Task: estimate the r²SCAN result for the (110) surface of RuSi2 in Cmce (remark: on (110), C next to Si, H to Ru).
Answer: energy of CH4's fragments side by side in r2SCAN 0.08 eV

Q: What does HSE06 give for Sm2O2Se in P-3m1 (remark: 4f levels left out)?
A: The calculated band gap is 3.13 eV.

Q: What does r²SCAN give for the (100) surface of cubic ZnO2?
A: The ionization energy is 5.38 eV.

Task: estimate the r²SCAN result for Sc3AsS2 in Immm.
Answer: volume 18.6 Å³/atom

Q: What does r²SCAN give for La3P2Se in P-3m1?
A: The net moment is 0.00 μB/atom.

Q: What does r²SCAN give for CsAgTe2 in C2/m?
A: The volume is 38.1 Å³/atom.

Q: What does r²SCAN give for LiMgZr in P4/nmm?
A: The energy of formation is -0.02 eV/atom.

Q: What does r2SCAN+rVV10 give for MnAsS3 in C2/m?
A: The volume is 21.4 Å³/atom.

Q: What does r²SCAN give for the (011) surface of La3ZnSi3 in Cmcm?
A: The work function is 2.59 eV.

Q: What does r²SCAN give for the (110) surface of Ti3Ni4Si4 in Immm (ISPIN = 1)?
A: The work function is 3.98 eV.

Task: estimate the HSE06 result for defect chalcopyrite ZnIn2Te4.
Answer: calculated least direct gap 1.73 eV
In experiments on ZnIn2Te4 (I-4), the smallest direct gap is 1.87 eV (reflectivity).

Task: estimate the r2SCANh result for Ga2VO4 in Imma.
Answer: volume 10.3 Å³/atom

Task: estimate the r²SCAN result for Ca3V4O13 in C2/c.
Answer: density 3.08 g/cm³, energy above competing phases 33 meV/atom and cohesive energy 5.99 eV/atom

Q: What does r2SCAN+rVV10 give for beta-HfNI?
A: The bulk modulus is 55 GPa.

Q: What does r²SCAN give for the (110) surface of Zr2CN in P4/mmm?
A: The work function is 2.86 eV.

Task: estimate the r²SCAN result for the (40-3) surface of Pd8Au2Hg in C2/m.
Answer: surface energy 1.52 J/m2